DFT results

| formula | system | functional | remark | enthalpy at 298 K with respect to the infinitely separated reactants [kJ mol⁻¹] |
|---|---|---|---|---|
| pre-reaction complex of the gas-phase protolysis NbI5 + HCOOH → Nb(HCOO)I4 + HI | spin multiplicity 1 | PW6B95-D3(BJ)//ωB97X-D3(BJ) | not checked against measurements | -62.5 |
| reactant complex of the gas-phase abstraction Ru(cymene)(tmm) + OH → Ru(cyclo[C(C(CH3)2)CHCHC(CH3)CHCH])(tmm) + H2O | doublet; cymene: p-cymene, tmm: trimethylenemethane | PW6B95-D3(BJ)//ωB97X-D3(BJ) | not checked against measurements | -137.8 |
| the reactant complex of the gas-phase ligand exchange Ni(CH2CHCH2)2 + AlCl3 → Ni(CH2CHCH2)Cl + Al(CH2CHCH2)Cl2 | singlet | r2SCAN-D4//ωB97X-D3(BJ) | not checked against measurements | -72.9 |
| product complex of the gas-phase reaction Ru(EtCp)2 + SiH(NH2)3 → RuH(EtCp) + Si(NH2)3(cyclo[C(CH2CH3)CHCHCHCH]) | singlet; second reactant: a molecular model of a hydride on nitride; surface modeled: silicon nitride | PBE0-D3(BJ)//ωB97X-D3(BJ) | not checked against measurements | 84.9 |
| reactant-side complex (gas-phase oxidative addition, CuCl + SiH2Cl2 → CuH(SiHCl2)Cl) | spin multiplicity 1 | PBE0-D3(BJ)//ωB97X-D3(BJ) | not checked against measurements | -87.7 |
| intermediate of the gas-phase silylation Ir(acac)(CO)2 + SiH4 → Ir(SiH3)(CO)2 + Hacac | singlet, whose only reacting bonds are the old Ir-O and the new Ir-Si; Hacac: acetylacetone (enol), acac: acetylacetonate | PW6B95-D3(BJ)//ωB97X-D3(BJ) | not checked against measurements | -16.8 |
| exit-channel complex of the gas-phase RuOF4 + AlCl3 → RuOClF3 + AlCl2F ligand exchange | spin multiplicity 1 | ωB97M-V//ωB97X-D3(BJ) | not checked against measurements | -166.4 |
| pre-reaction complex of the gas-phase ligand exchange CuCl + SiH(CH3)3 → CuH + SiCl(CH3)3 | spin multiplicity 1 | PW6B95-D3(BJ)//ωB97X-D3(BJ) | not checked against measurements | -112.8 |
| pre-reaction complex of the gas-phase ligand exchange SiH3N(CH3)2 + Al(CH3)2Cl → SiH2ClN(CH3)2 + AlH(CH3)2 | spin multiplicity 1 | ωB97M-V//ωB97X-D3(BJ) | not checked against measurements | -112.6 |
| reactant complex of the gas-phase ligand exchange MoH2Cp2 + AlCl3 → MoHCp2Cl + AlHCl2 | spin multiplicity 1 | r2SCAN-D4//ωB97X-D3(BJ) | not checked against measurements | -134.8 |
| reactant complex (RC) for SiCl3(CH2CH2CH3) + Si(OH)2(OSiH3)2 → Si(OH)(OSiH3)2(OSiCl2(CH2CH2CH3)) + HCl (gas phase) | singlet; second reactant: a molecular model of a geminal silanol; surface modeled: silica | ωB97M-V//ωB97X-D3(BJ) | not checked against measurements | -25.1 |
| pre-reaction complex of the gas-phase reaction MoO2Br2 + SiF(OSiH3)3 → MoO2BrF + SiBr(OSiH3)3 | singlet; second reactant: a molecular model of a fluoride; surface modeled: silica | ωB97M-V//ωB97X-D3(BJ) | not checked against measurements | -32.4 |
| reactant complex of the gas-phase reaction Ru(dmbd)(CO)2 + Si(NH2)4 → RuH(NHSi(NH2)3)(dmbd)(CO)2 | singlet; second reactant: a molecular model of an amino group; surface modeled: silicon nitride; dmbd: 2,3-dimethylbutadiene | ωB97M-V//ωB97X-D3(BJ) | not checked against measurements | -112.4 |
| exit-channel complex of the gas-phase GeCl4 + AlH3 → GeHCl3 + AlH2Cl ligand exchange | spin multiplicity 1 | r2SCAN-D4//ωB97X-D3(BJ) | not checked against measurements | -140.9 |
| reactant-side complex (gas-phase oxidative addition, W(CO)5 + HI → WHI(CO)5) | spin multiplicity 1 | ωB97M-V//ωB97X-D3(BJ) | not checked against measurements | -79.8 |
| exit-channel complex of the gas-phase WOCl4 + Al(CH3)3 → WO(CH3)Cl3 + Al(CH3)2Cl ligand exchange | spin multiplicity 1 | PBE0-D3(BJ)//ωB97X-D3(BJ) | not checked against measurements | -139.7 |